Simulation summary

1. Hf2ZrS2Se4 (space group P3m1, No. 156), Sc_Zr defect, site fraction 1/4: rev-vdW-DF2 theoretical E_LUMO − E_HOMO 0.000 eV, theoretical maximum bandgap in the neighbourhood of the Fermi energy 0.210 eV
2. MgCdTe2 (space group Pmm2), Bi substituting for Te (site 6 of 6), 16.7% Bi: r2SCAN theoretical E_LUMO − E_HOMO 0.000 eV
3. Mo4SSe5Te2 (space group P1, No. 1), neutral V_Se defect (site 3 of 5), supercell size: 24 atoms: rVV10 (remark: doubtful: it relaxed to a cell whose proportions differ from the given one's by over 8%) theoretical E_LUMO − E_HOMO 0.000 eV
4. tiemannite (HgSe), Mn_Hg defect, site fraction 1/16: HSE06 (remark: doubtful: the moment doesn't fit the electron count, so bands are partly filled on this k-mesh) theoretical E_LUMO − E_HOMO 0.000 eV, net spin magnetization integrated over the cell 4.75 μ_B, largest atomic spin magnetic moment 4.553 μ_B
5. Y2H2BrI3 (space group P3m1), neutral Y vacancy (site 1 of 2), 32-atom cell: HSE06+D3(BJ) theoretical E_LUMO − E_HOMO 0.000 eV
6. Zn3Si3WO12 (space group R3, No. 146), Ga_Si defect, site fraction 1/6: EV93 theoretical E_LUMO − E_HOMO 1.074 eV
7. Ga4PAs2Sb (space group Amm2, No. 38), C_P defect, site fraction 1/4: HSE06 theoretical E_LUMO − E_HOMO 0.000 eV
8. Ga4As3Sb (space group Cm), Te substituting for Sb (site 2 of 2), 1 in 6: MS-PBEl theoretical E_LUMO − E_HOMO 0.000 eV
9. In5Ga3P3As5 (space group Pmm2, No. 25), neutral V_In defect (next to 3 As and 1 P), supercell size: 32 atoms: LDA theoretical E_LUMO − E_HOMO 0.000 eV
10. Sn3Ge2Si2 (space group P1, No. 1), neutral V_Ge defect (site 2 of 4), supercell size: 28 atoms: HSE06 theoretical E_LUMO − E_HOMO 0.000 eV
11. SrAg6F8 (space group R-3, No. 148), O_F defect (7-fold site), site fraction 1/24: HSE06 theoretical E_LUMO − E_HOMO 1.067 eV, net spin magnetization integrated over the cell 1 μ_B, largest atomic spin magnetic moment 0.400 μ_B
12. InGa4As4Sb (space group Cm, No. 8), neutral V_Ga defect (site 3 of 4), supercell size: 30 atoms: PBEsol theoretical E_LUMO − E_HOMO 0.000 eV
13. GaAlAsSb (space group P3m1, No. 156), neutral V_Al defect (next to 3 As and 1 Sb), supercell size: 36 atoms: r2SCAN+rVV10 theoretical E_LUMO − E_HOMO 0.000 eV
14. RbTl3I4 (space group Cmmm, No. 65), neutral H_i defect, supercell size: 32 atoms: HSE06 theoretical E_LUMO − E_HOMO 1.436 eV, net spin magnetization integrated over the cell 1 μ_B, largest atomic spin magnetic moment 0.538 μ_B
15. triclinic BiNbO4, Pt_Bi defect (7-fold site), 12.5% Pt substitution: DD-RSH-CAM theoretical E_LUMO − E_HOMO 2.803 eV, net spin magnetization integrated over the cell 1 μ_B, largest atomic spin magnetic moment 0.534 μ_B
16. In7PAsSb5 (space group P1, No. 1), Bi_Sb defect (site 4 of 5), site fraction 1/10: HSE06 theoretical E_LUMO − E_HOMO 0.000 eV